[r²SCAN] orthorhombic titanium disilicide (TiSi2) (Cmcm), B_i, most stable site, B next to 3 Si and 2 Ti: QTAIM atomic charge q(B) = -2.16 e, boron atomic volume V from Bader partitioning = 12.9 Å³
[r²SCAN] wurtzite AlN (P63mc), B on Al's site next to Ca on Al's site, charge -1, atom: B with 3 N at 1.45 to 1.57 Å, part of the defect: net Bader charge on B in the ground state = 2.15 e
[r2SCAN on r2SCAN+rVV10 geometries] a-InGaZnO4 with OH coverage of 6.9 nm⁻², B atom (in BClHO; bonded to O and Cl, and to O of the surface) of the adsorbed product of the step O-BCl2* + H2O → O-BCl(OH)* + HCl (earlier: BCl3 binds at O-H and loses Cl as HCl), coverage 0.86 per nm² (remark: one small patch, and a learned potential made the glass; the surface is metastable, as it has a lower form; the product may have lower forms): net Bader charge of the boron atom in the ground state = 2.26 e, B Bader charge (core-hole state, incl. hole charge) = 1.68 e, number of electrons gained by the adsorbate on core-hole formation from Bader analysis, which overestimates the charge transfer = 0.57
[r²SCAN] BN (F-43m), Be on B's site next to C on N's site, charge 0: B Bader charge averaged over 3 atoms located 2.0 Å from the center of the defect = 2.12 e, N Bader charge averaged over 3 atoms located 2.0 Å from the center of the defect = -2.22 e, B Bader charge averaged over 2 atoms located 2.7 Å from the center of the defect = 2.20 e, N Bader charge averaged over 3 atoms located 3.2 Å from the center of the defect = -2.10 e, B Bader charge averaged over 3 atoms located 3.2 Å from the center of the defect = 2.19 e
[r²SCAN] Ta2C (P-3m1), B trapped at a vacancy of Ta, B next to 1 C and 4 Ta: QTAIM atomic charge q(B) = -0.85 e, boron atomic volume V from Bader partitioning = 12.7 Å³
[r2SCAN on r2SCAN+rVV10 geometries] bare Ge(100), with buckled dimers (p(2×2)), B atom (bonded to 3 Cl, and to Ge of the surface) of intact adsorbed BCl3, coverage 0.78 per nm² (remark: partly dissociated, with a bond stretched by over 18%; at best metastable, as a reacted form is lower; less sure, as electrons probably drifted into a level that the hole pulls down): B Bader charge (core-hole state, incl. hole charge) = 0.17 e, number of electrons gained by the adsorbate on core-hole formation from Bader analysis, which overestimates the charge transfer = 0.77
[r²SCAN] substitutional B on the Ni site in amorphous Ni50Zr50, mean over sites (remark: a learned potential made the glass): Bader effective charge of B, positive for electron loss = -1.96 e, volume assigned to boron by Bader partitioning of the charge density = 16.5 Å³, magnetic moment on B = 0 Bohr magnetons, first-neighbour distance of the B atom = 2.35 angstrom
[r²SCAN] orthorhombic molybdenum mononitride (MoN) (Pnma), interstitial B diffusion, at rest B takes a site of N and pushes that atom out, at the highest saddle for diffusion within the (100) plane, B next to 1 N, host N displaced off the lattice sites: QTAIM atomic charge q(B) = 0.56 e, boron atomic volume V from Bader partitioning = 5.3 Å³